* AlBeInS<sub>4</sub> in Pnma: DD-RSH-CAM with spin-orbit coupling theoretical excess of the smallest direct bandgap over the fundamental bandgap at the DD-RSH-CAM level 0.02 eV
* HgK<sub>2</sub>SnTe<sub>4</sub> in I-42m: DD-RSH-CAM with spin-orbit coupling theoretical excess of the smallest direct bandgap over the fundamental bandgap at the DD-RSH-CAM level 0.36 eV
* SnAs2O7 in C2: DD-RSH-CAM with spin-orbit coupling theoretical excess of the smallest direct bandgap over the fundamental bandgap at the DD-RSH-CAM level 0.00 eV
* Cs<sub>2</sub>S<sub>2</sub>SnTe in C2/m: DD-RSH-CAM with spin-orbit coupling theoretical excess of the smallest direct bandgap over the fundamental bandgap at the DD-RSH-CAM level 0.07 eV
* HgCl in I4/mmm: DD-RSH-CAM with spin-orbit coupling theoretical excess of the smallest direct bandgap over the fundamental bandgap at the DD-RSH-CAM level 0.60 eV
* KLuP<sub>2</sub>S<sub>6</sub> in Fdd2: DD-RSH-CAM with spin-orbit coupling theoretical excess of the smallest direct bandgap over the fundamental bandgap at the DD-RSH-CAM level 0.01 eV
* Br<sub>2</sub>ClPbTl in Cmcm: DD-RSH-CAM with spin-orbit coupling theoretical excess of the smallest direct bandgap over the fundamental bandgap at the DD-RSH-CAM level 0.00 eV
* demicheleite-(Cl) (BiSCl) in Pnma: DD-RSH-CAM with spin-orbit coupling theoretical excess of the smallest direct bandgap over the fundamental bandgap at the DD-RSH-CAM level 0.10 eV
* HgS<sub>4</sub>SnTl<sub>2</sub> in I-42m: DD-RSH-CAM with spin-orbit coupling theoretical excess of the smallest direct bandgap over the fundamental bandgap at the DD-RSH-CAM level 0.00 eV
* CsNaCdTe2 in I-4m2: DD-RSH-CAM with spin-orbit coupling theoretical excess of the smallest direct bandgap over the fundamental bandgap at the DD-RSH-CAM level 0.00 eV
* Rb2MgH4 in Pnma: DD-RSH-CAM with spin-orbit coupling theoretical excess of the smallest direct bandgap over the fundamental bandgap at the DD-RSH-CAM level 0.03 eV
* CaH<sub>6</sub>Li<sub>2</sub>Sr in Fm-3m: DD-RSH-CAM with spin-orbit coupling theoretical excess of the smallest direct bandgap over the fundamental bandgap at the DD-RSH-CAM level 0.00 eV